First-principles data

According to r2SCAN meta-GGA, an O atom (bonded to 3 In; 3.17 Å from the defect) at interstitial H (charge -1; as a hydroxyl; nearest metals Zn at 2.5 Å, Ga at 2.7 Å, In at 2.7 Å, Zn at 2.7 Å and In at 2.9 Å) in amorphous In-Ga-Zn-O (In:Ga:Zn = 3:1:1) (remark: not checked against measurements; a learned potential made the glass; it may ionize in a larger cell; metals trap two of the electrons, and in HSE06 such forms are almost never as stable as charge +1; without the cell's charged background, about 0.2 eV higher per unit of positive charge; with the core hole its sign may differ) has an initial-state O 1s binding-energy shift (relative to its element's mean in the defect-free film) of -0.13 eV and an initial-state O 1s binding-energy shift (relative to the same atom without the defect) of 0.17 eV.
At the r2SCAN meta-GGA level, an O atom (bonded to 2 In and 1 Ga; to 2 In and 2 Ga without the defect; 3.09 Å from the defect) at interstitial H (charge -1; as a hydroxyl; nearest metals Ga at 2.3 Å, Ga at 2.3 Å, Ga at 2.7 Å, In at 2.8 Å and In at 2.9 Å) in amorphous In-Ga-Zn-O (In:Ga:Zn = 2:3:1) (remark: not checked against measurements; a learned potential made the glass; metals trap two of the electrons, and in HSE06 such forms are almost never as stable as charge +1; without the cell's charged background, about 0.2 eV higher per unit of positive charge; with the core hole its sign may differ) shows an initial-state O 1s binding-energy shift (relative to its element's mean in the defect-free film) of -0.11 eV and an initial-state O 1s binding-energy shift (relative to the same atom without the defect) of -0.41 eV.
According to r2SCAN meta-GGA, an O atom (bonded to 4 In; 3.10 Å from the defect) at interstitial H (charge +1; as a hydroxyl; nearest metals Zn at 2.3 Å, In at 2.6 Å, In at 2.7 Å, In at 2.8 Å and In at 3.0 Å) in amorphous In-Zn mixed oxide with a molar In-to-Zn ratio of 2:1 (remark: not checked against measurements; a learned potential made the glass; without the cell's charged background, about 0.2 eV higher per unit of positive charge; with the core hole its sign may differ) has an initial-state O 1s binding-energy shift (relative to its element's mean in the defect-free film) of 0.07 eV and an initial-state O 1s binding-energy shift (relative to the same atom without the defect) of 0.16 eV.
At the r2SCAN meta-GGA level, an O atom (bonded to 3 Ga; to 4 Ga without the defect; 2.93 Å from the defect) at an O vacancy with one H 2.1 Å away (charge -1; as H on metal; the missing O was bonded to 3 Ga; the metals nearest to the vacant site are Ga at 1.5 Å, Ga at 1.7 Å, Ga at 2.5 Å, Ga at 3.5 Å and Zn at 3.5 Å) in amorphous Ga-Zn mixed oxide with a molar Ga-to-Zn ratio of 5:1 (remark: not checked against measurements; a learned potential made the glass; metals trap two of the electrons; without the cell's charged background, about 0.2 eV higher per unit of positive charge; with the core hole its sign may differ) shows an initial-state O 1s binding-energy shift (relative to its element's mean in the defect-free film) of -0.65 eV and an initial-state O 1s binding-energy shift (relative to the same atom without the defect) of -0.53 eV.
According to r2SCAN meta-GGA, an O atom (bonded to 2 In and 1 Zn; 1.52 Å from the defect) at interstitial H (charge +1; as a hydroxyl; nearest metals Zn at 2.2 Å, In at 2.5 Å, Zn at 2.5 Å, In at 2.5 Å and In at 2.6 Å) in amorphous In-Ga-Zn-O (In:Ga:Zn = 5:1:6) (remark: not checked against measurements; a learned potential made the glass; without the cell's charged background, about 0.2 eV higher per unit of positive charge; with the core hole its sign may differ) has an initial-state O 1s binding-energy shift (relative to its element's mean in the defect-free film) of -0.05 eV and an initial-state O 1s binding-energy shift (relative to the same atom without the defect) of 0.35 eV.
At the r2SCAN meta-GGA level, an O atom (bonded to 1 In and 2 Ga; 3.91 Å from the defect) at an O vacancy (charge +2; the missing O was bonded to 3 Ga; nearest metals Ga at 2.0 Å, Ga at 2.1 Å, Ga at 2.2 Å, In at 3.2 Å and Ga at 3.7 Å) in amorphous In-Ga mixed oxide with a molar In-to-Ga ratio of 1:2 (remark: not checked against measurements; a learned potential made the glass; includes a lasting rearrangement of the glass; without the cell's charged background, about 0.2 eV higher per unit of positive charge; with the core hole its sign may differ) shows an initial-state O 1s binding-energy shift (relative to its element's mean in the defect-free film) of -0.12 eV and an initial-state O 1s binding-energy shift (relative to the same atom without the defect) of -0.07 eV.
At the r2SCAN meta-GGA level, an O atom (bonded to 2 In and 2 Ga; 3.75 Å from the defect) at an O vacancy holding two H (charge +2; as one H on metal and a hydroxyl; the missing O was bonded to 1 In and 2 Ga; nearest metals Ga at 1.8 Å, Ga at 2.0 Å, In at 2.6 Å, In at 3.3 Å and In at 3.3 Å) in amorphous In-Ga oxide (In:Ga = 2:1) (remark: not checked against measurements; a learned potential made the glass; includes a lasting rearrangement of the glass; without the cell's charged background, about 0.2 eV higher per unit of positive charge; with the core hole its sign may differ) shows an initial-state O 1s binding-energy shift (relative to its element's mean in the defect-free film) of 0.06 eV and an initial-state O 1s binding-energy shift (relative to the same atom without the defect) of 0.22 eV.
According to r2SCAN meta-GGA, an O atom (bonded to 4 In; 2.84 Å from the defect) at an O vacancy with one H 2.5 Å away (charge -1; as H on metal; the missing O was bonded to 1 In and 2 Zn; the metals nearest to the vacant site are Zn at 1.2 Å, In at 1.9 Å, Zn at 2.8 Å, Ga at 3.1 Å and Ga at 3.4 Å) in low-density amorphous InGaZnO₄ (5.24 g/cm³) (remark: not checked against measurements; a learned potential made the glass; metals trap two of the electrons, and in HSE06 such forms are almost never as stable as charge +1; without the cell's charged background, about 0.2 eV higher per unit of positive charge; with the core hole its sign may differ) has an initial-state O 1s binding-energy shift (relative to its element's mean in the defect-free film) of -0.12 eV and an initial-state O 1s binding-energy shift (relative to the same atom without the defect) of -0.45 eV.
At the r2SCAN meta-GGA level, an O atom (bonded to 4 In; 3.02 Å from the defect) at interstitial H (charge -1; as H on metal; nearest metals In at 1.7 Å, Zn at 2.2 Å, Ga at 3.0 Å, In at 3.1 Å and In at 3.5 Å) in amorphous In-Ga-Zn-O (In:Ga:Zn = 10:1:1) (remark: not checked against measurements; a learned potential made the glass; usually not the lowest form at this charge; includes a lasting rearrangement of the glass; without the cell's charged background, about 0.2 eV higher per unit of positive charge; with the core hole its sign may differ) shows an initial-state O 1s binding-energy shift (relative to its element's mean in the defect-free film) of -0.09 eV and an initial-state O 1s binding-energy shift (relative to the same atom without the defect) of -0.21 eV.
According to r2SCAN meta-GGA, an O atom (of a hydroxyl; neighbours Zn at 2.03 Å (which has 4 O), Ga at 2.09 Å (5 O), Zn at 2.09 Å (4 O); H at 0.973 Å; 0.97 Å from the defect) at interstitial H (charge +1; as a hydroxyl; nearest metals Ga at 2.3 Å, Zn at 2.5 Å, Zn at 2.5 Å, Ga at 2.9 Å and Ga at 3.1 Å) in amorphous Ga-Zn mixed oxide with a molar Ga-to-Zn ratio of 2:1 (remark: not checked against measurements; a learned potential made the glass; without the cell's charged background, about 0.2 eV higher per unit of positive charge; with the core hole its sign may differ) has an initial-state O 1s binding-energy shift (relative to its element's mean in the defect-free film) of 1.35 eV and an initial-state O 1s binding-energy shift (relative to the same atom without the defect) of 2.11 eV.
According to r2SCAN meta-GGA, an O atom (bonded to 1 In and 2 Ga; 2.94 Å from the defect) at an O vacancy (charge +2; the missing O was bonded to 3 Ga; nearest metals Ga at 1.4 Å, Ga at 2.2 Å, Ga at 2.4 Å, Ga at 3.4 Å and Ga at 3.5 Å) in amorphous In-Ga mixed oxide with a molar In-to-Ga ratio of 1:5 (remark: not checked against measurements; a learned potential made the glass; the structure isn't a minimum in HSE06; includes a lasting rearrangement of the glass; without the cell's charged background, about 0.2 eV higher per unit of positive charge; with the core hole its sign may differ) has an initial-state O 1s binding-energy shift (relative to its element's mean in the defect-free film) of -0.41 eV and an initial-state O 1s binding-energy shift (relative to the same atom without the defect) of -0.04 eV.
At the r2SCAN meta-GGA level, an O atom (bonded to 3 Ga; 2.64 Å from the defect) at an O vacancy holding one H (charge +1; as H on metal; the missing O was bonded to 1 In and 2 Ga; nearest metals Ga at 1.6 Å, In at 2.1 Å, Ga at 2.1 Å, In at 3.5 Å and Ga at 3.7 Å) in amorphous In-Ga mixed oxide with a molar In-to-Ga ratio of 1:1 (remark: not checked against measurements; a learned potential made the glass; without the cell's charged background, about 0.2 eV higher per unit of positive charge; with the core hole its sign may differ) shows an initial-state O 1s binding-energy shift (relative to its element's mean in the defect-free film) of 0.41 eV and an initial-state O 1s binding-energy shift (relative to the same atom without the defect) of 0.46 eV.
At the r2SCAN meta-GGA level, an O atom (bonded to 4 In; 2.96 Å from the defect) at an O vacancy (charge +2; the missing O was bonded to 3 In; nearest metals In at 2.5 Å, In at 2.6 Å, In at 2.9 Å, Ga at 3.1 Å and In at 3.2 Å) in amorphous In-Ga mixed oxide with a molar In-to-Ga ratio of 3:1 (remark: not checked against measurements; a learned potential made the glass; includes a lasting rearrangement of the glass; without the cell's charged background, about 0.2 eV higher per unit of positive charge; with the core hole its sign may differ) shows an initial-state O 1s binding-energy shift (relative to its element's mean in the defect-free film) of 0.52 eV and an initial-state O 1s binding-energy shift (relative to the same atom without the defect) of 0.06 eV.
According to r2SCAN meta-GGA, an O atom (bonded to 3 In and 1 Zn; 2.89 Å from the defect) at interstitial H (charge +1; as a hydroxyl; nearest metals Zn at 2.5 Å, Zn at 2.5 Å, In at 2.7 Å, In at 2.7 Å and In at 2.8 Å) in amorphous In-Zn oxide (In:Zn = 5:1) (remark: not checked against measurements; a learned potential made the glass; without the cell's charged background, about 0.2 eV higher per unit of positive charge; with the core hole its sign may differ) has an initial-state O 1s binding-energy shift (relative to its element's mean in the defect-free film) of -0.16 eV and an initial-state O 1s binding-energy shift (relative to the same atom without the defect) of -0.09 eV.
According to r2SCAN meta-GGA, an O atom (bonded to 1 In, 1 Ga and 2 Zn; to 1 Ga and 2 Zn without the defect; 1.99 Å from the defect) at an O vacancy (charge +2; the missing O was bonded to 2 In and 2 Zn; nearest metals Zn at 1.8 Å, In at 2.3 Å, In at 2.3 Å, Zn at 2.8 Å and Ga at 3.3 Å) in amorphous In-Ga-Zn-O (In:Ga:Zn = 1:1:2) (remark: not checked against measurements; a learned potential made the glass; without the cell's charged background, about 0.2 eV higher per unit of positive charge; with the core hole its sign may differ) has an initial-state O 1s binding-energy shift (relative to its element's mean in the defect-free film) of 0.06 eV and an initial-state O 1s binding-energy shift (relative to the same atom without the defect) of 0.64 eV.
At the r2SCAN meta-GGA level, an O atom (bonded to 3 In and 1 Ga; 2.96 Å from the defect) at an O vacancy (charge 0; the missing O was bonded to 2 In and 1 Ga; nearest metals In at 1.3 Å, In at 1.9 Å, Ga at 2.6 Å, Zn at 3.1 Å and In at 3.9 Å) in amorphous In-Ga-Zn-O (In:Ga:Zn = 4:1:1) (remark: not checked against measurements; a learned potential made the glass; with the core hole its sign may differ) shows an initial-state O 1s binding-energy shift (relative to its element's mean in the defect-free film) of 0.08 eV and an initial-state O 1s binding-energy shift (relative to the same atom without the defect) of 0.21 eV.